Computed values

crystal, case, functional, remark, result
wurtzite AlN with Gd on 33.3% of the cation sites, "(0001) film at 0% biaxial strain, one quasi-random Al32Gd16N48 cell, uniform polarization reversal through the layered hexagonal structure", DFT (LDA), not checked against measurements, "switching barrier 355.1 meV per formula unit; energy of the reversed state relative to the start, with the dopants left in place 2.3 meV per formula unit"
"Ca and Si co-doped wurtzite GaN (12.5% and 12.5% of cation sites, respectively)", "zero stress, one Ga36Ca6Si6N48 SQS supercell, coherent switching path through the planar layered-hexagonal structure", HSE06 on r2SCAN+rVV10 geometries, not checked against measurements, switching barrier 420.1 meV per formula unit
"o-HfO2 (Pca2₁, polar)", "(011) film, +3% biaxial strain, lowest-barrier unconstrained switching path found, 32 f.u.", DFT (LDA), not checked against measurements, switching barrier 20.4 meV per formula unit
"Gd,Sc-codoped polar orthorhombic (Pca2_1) Hf0.5Zr0.5O2 with Gd on 3.12% and Sc on 3.12% of the cation sites and compensating vacancies on 1.56% of the O sites", "cell relaxed to zero stress, single Hf15Zr15GdScO63 SQS, all units switched together through Pbcm, oxygen penetrating the cation planes", DFT-r2SCAN, not checked against measurements, "switching barrier 158.4 meV per formula unit; energy of the reversed state relative to the start, with the dopants left in place -1.1 meV per formula unit; spontaneous polarization (half the charge switched along c) 68.2 μC/cm²"
"Pca2₁ HfO2 with 6.25% Yb on cation sites, compensated by vacancies on 1.56% of O sites", "0 GPa, one Hf30Yb2O63 quasirandom supercell, lowest of the unconstrained ferroelectric switching paths found, 32 formula units", DFT-r2SCAN, not checked against measurements, switching barrier 57.4 meV per formula unit
w-AlN:In with In at 16.7% of cation sites, "(0001) layer under equibiaxial strain of +1%, one Al40In8N48 special quasi-random cell, domain-wall-free polarity inversion through the h-BN-like layered structure", r2SCAN+rVV10, not checked against measurements, "switching barrier 436.1 meV per formula unit; energy of the reversed state relative to the start, with the dopants left in place 0.2 meV per formula unit; spontaneous polarization (half the charge switched along c) 125.9 μC/cm²"
w-Al0.75Sc0.25N:La with La at 12.5% of cation sites, "zero stress, one Al30Sc12La6N48 SQS supercell, coherent switching path through the planar layered-hexagonal structure", r2SCAN+rVV10, not checked against measurements, "switching barrier 169.5 meV per formula unit; energy of the reversed state relative to the start, with the dopants left in place 17.7 meV per formula unit; spontaneous polarization (half the charge switched along c) 107.0 μC/cm²"
"o-Hf0.5Zr0.5O2 (Pca2₁, polar)", "(001) film, equibiaxial strain -2%, one SQS realization (Hf16Zr16O64), lowest unconstrained path found for polarization switching in 32 f.u.", HSE06 on r2SCAN+rVV10 geometries, not checked against measurements; the path passes a structure below both polar states, switching barrier 33.0 meV per formula unit
polar orthorhombic (Pca21) HfO2 with Y on 12.5% of the cation sites and compensating vacancies on 3.12% of the O sites, "stress-free, one quasi-random Hf28Y4O62 cell, lowest unconstrained path found for polarization reversal in 32 formula units", r2SCAN+rVV10, not checked against measurements; its saddle is one of uniform reversal, switching barrier 35.7 meV per formula unit
w-GaN:La with La at 16.7% of cation sites, "(0001) film, equibiaxial strain +1%, one SQS realization (Ga40La8N48), lowest unconstrained path found for polarization switching in 48 f.u.", HSE06 on r2SCAN+rVV10 geometries, not checked against measurements, switching barrier 56.4 meV per formula unit
w-AlN:Sc with Sc at 27.1% of cation sites, "0 GPa, one Al35Sc13N48 quasirandom supercell, lowest of the unconstrained ferroelectric switching paths found, 48 formula units", HSE06 on r2SCAN+rVV10 geometries, not checked against measurements, switching barrier 69.8 meV per formula unit
wurtzite GaN with Mg on 33.3% of the cation sites and Ta on 16.7% of the cation sites, "stress-free, one quasi-random Ga24Mg16Ta8N48 cell, lowest unconstrained path found for polarization reversal in 48 formula units", HSE06 on r2SCAN+rVV10 geometries, not checked against measurements, switching barrier 44.5 meV per formula unit
polar orthorhombic (Pca21) ZrO2 with Mg on 3.12% of the cation sites and compensating vacancies on 1.56% of the O sites, "(111) film at -1% biaxial strain, one quasi-random Zr31MgO63 cell, uniform polarization reversal through the tetragonal structure", r2SCAN+rVV10, not checked against measurements, "switching barrier 31.2 meV per formula unit; energy of the reversed state relative to the start, with the dopants left in place 9.1 meV per formula unit; spontaneous polarization (half the charge switched along c) 51.0 μC/cm²; spontaneous polarization (normal to the film) 30.1 μC/cm²"
"Pca2₁ HfO2 with 3.12% Ba on cation sites, compensated by vacancies on 1.56% of O sites", "uniform switching through the tetragonal structure, (111) film, ε_biax = -3%, one quasirandom Hf31BaO63 cell", DFT (LDA), "not checked against measurements; the tetragonal structure is no minimum here, so the path may pass by others", "switching barrier 89.1 meV per formula unit; energy of the reversed state relative to the start, with the dopants left in place 78.6 meV per formula unit; spontaneous polarization (half the charge switched along c) 58.8 μC/cm²"
wurtzite Al0.67Sc0.33N with Be on 12.5% of the cation sites and compensating vacancies on 4.17% of the N sites, "zero stress, one Al26Sc16Be6N46 SQS supercell, coherent switching path through the planar layered-hexagonal structure", DFT-PBEsol, not checked against measurements, "switching barrier 84.5 meV per formula unit; energy of the reversed state relative to the start, with the dopants left in place 32.9 meV per formula unit; spontaneous polarization (half the charge switched along c) 92.3 μC/cm²"
w-Al0.83Sc0.17N:In with In at 4.17% of cation sites, "0 GPa, one Al38Sc8In2N48 quasirandom supercell, lowest of the unconstrained ferroelectric switching paths found, 48 formula units", HSE06 on r2SCAN+rVV10 geometries, not checked against measurements, switching barrier 75.4 meV per formula unit